DFT results

Q: What does DFT-r2SCAN give for Hf₂NbC₃ (P3̄m1) (-0.8% uniaxial strain along [0001])?
A: The volume is 12.0 Å³ per atom.